Calculated properties

At the r²SCAN level, zirconium substituting for niobium (Zr$_\text{Nb}$) (site 1 of 2) in ordered K$_{0.5}$Li$_{0.5}$NbO$_{3}$ (C2, No. 5) (1 in 6) shows a cell parameter a of 5.294 Å, a lattice parameter b of 9.878 Å, a c-axis lattice parameter of 5.482 Å, a mean distance between the dopant and its 6 nearest neighbours of 2.083 Å and a ΔV$_{atom}$/V$_{atom}$ of 3.276 %.
According to GGA-PBE, ordered In$_{0.4}$Ga$_{0.4}$Al$_{0.2}$Sb (Cm, No. 8) has a cell parameter a of 14.97 Å, a lattice parameter b of 4.515 Å, a c-axis lattice parameter of 11.05 Å, a crystallographic density D$_{x}$ of 5.133 g cm⁻³, a mean nearest-neighbor separation of 2.725 Å and a lattice parameter β (conventional cell) of 119.5 degrees.
At the PBE+D3(BJ) level, phosphorus substituting for sulfur (P$_\text{S}$) (site 4 of 4) in TaMo$_{3}$S$_{8}$ (P$\bar{6}$m2, No. 187) (1 in 24) shows a cell parameter a of 3.193 Å, a c-axis lattice parameter of 23.82 Å, a mean distance between the dopant and its 3 nearest neighbours of 2.420 Å and a ΔV$_{atom}$/V$_{atom}$ of -0.538 %.
According to GGA-PBEsol, Fe$_{5}$Co$_{3}$ (Im$\bar{3}$m, No. 229) has a cell parameter a of 5.604 Å.